Computed values

| formula | space group | system | method | remark | result |
|---|---|---|---|---|---|
| monoclinic In₂Ag₃Ca₂(1 0 0) slab | C2/m | 15.3-Å-thick slab | r²SCAN | - | mean distance to the closest neighbouring atom 2.922 Å; extent of the slab's atomic coordinates along the surface normal 13.61 Å; shortest interatomic distance d_min 2.788 Å |
| rhombohedral LaCa₄(112̄0) slab | R3̄m | 5.7-Å-thick slab | r²SCAN | - | mean distance to the closest neighbouring atom 3.653 Å; extent of the slab's atomic coordinates along the surface normal 3.798 Å; shortest interatomic distance d_min 2.873 Å |
| tetragonal Pb₂CsF₅(1 0 0) slab | I4/mmm | 9.4-Å-thick slab | HSE | - | mean distance to the closest neighbouring atom 2.365 Å; extent of the slab's atomic coordinates along the surface normal 8.534 Å; shortest interatomic distance d_min 2.149 Å |
| Cs2WO2F4 | C2/m | (010) surface, 6.1 Å film | HSE | - | mean distance to the closest neighbouring atom 2.105 Å; extent of the slab's atomic coordinates along the surface normal 5.227 Å; shortest interatomic distance d_min 1.801 Å |
| Ag2ZnIn | I4/mmm | (100) surface, 4.1 Å film | r²SCAN | - | mean distance to the closest neighbouring atom 2.756 Å; extent of the slab's atomic coordinates along the surface normal 2.974 Å; shortest interatomic distance d_min 2.723 Å |
| tetragonal V₂Se | P4/nmm | 2D slab, 3 monolayers | r2SCAN+D3(BJ) | - | mean distance to the closest neighbouring atom 2.536 Å; vertical distance between the top and bottom atoms 25.61 Å; average interlayer spacing 9.493 Å |
| tetragonal Mo₃WTa₂N₄(1 1 0) slab | P4mm | 8.5-Å-thick slab | r²SCAN | - | mean distance to the closest neighbouring atom 2.109 Å; extent of the slab's atomic coordinates along the surface normal 6.721 Å; shortest interatomic distance d_min 2.037 Å |
| arsenopyrite-type RhP2 | P21/c | (100) surface, 10.6 Å film | r²SCAN | - | mean distance to the closest neighbouring atom 2.221 Å; extent of the slab's atomic coordinates along the surface normal 8.684 Å; shortest interatomic distance d_min 2.168 Å |
| tetragonal Rh₂W(0 0 1) slab | I4₁/amd | 11.5-Å-thick slab | r²SCAN | - | mean distance to the closest neighbouring atom 2.619 Å; extent of the slab's atomic coordinates along the surface normal 9.555 Å; shortest interatomic distance d_min 2.564 Å |
| LaPtSbO6 | P312 | (11-20) surface, 10.5 Å film | HSE | - | mean distance to the closest neighbouring atom 1.988 Å; extent of the slab's atomic coordinates along the surface normal 9.765 Å; shortest interatomic distance d_min 1.869 Å |
| tetragonal SnAg₂(1 0 0) slab | I4/mmm | 5.5-Å-thick slab | r²SCAN | - | mean distance to the closest neighbouring atom 2.836 Å; extent of the slab's atomic coordinates along the surface normal 3.572 Å; shortest interatomic distance d_min 2.795 Å |
| monoclinic Mo₈W₂Nb(1 0 0) slab | C2/m | 16.8-Å-thick slab | r²SCAN | - | mean distance to the closest neighbouring atom 2.627 Å; extent of the slab's atomic coordinates along the surface normal 15.96 Å; shortest interatomic distance d_min 2.410 Å |
| ScPd3Au3 | R-3 | (10-11) surface, 11.8 Å film | r²SCAN | - | mean distance to the closest neighbouring atom 2.728 Å; extent of the slab's atomic coordinates along the surface normal 11.10 Å; shortest interatomic distance d_min 2.637 Å |
| tetragonal BeGeAs₂(1 1 0) slab | I4̄2d | 7.6-Å-thick slab | HSE | - | mean distance to the closest neighbouring atom 2.270 Å; extent of the slab's atomic coordinates along the surface normal 6.175 Å; shortest interatomic distance d_min 2.195 Å |
| orthorhombic TiGdO₃(1 0 0) slab | - | 8.4-Å-thick slab | GGA-PBEsol | doubtful | mean distance to the closest neighbouring atom 2.005 Å; extent of the slab's atomic coordinates along the surface normal 7.404 Å; shortest interatomic distance d_min 1.835 Å |
| GaAlGe | F-43m | (110) surface, 8.8 Å film | r²SCAN | - | mean distance to the closest neighbouring atom 2.679 Å; extent of the slab's atomic coordinates along the surface normal 7.079 Å; shortest interatomic distance d_min 2.642 Å |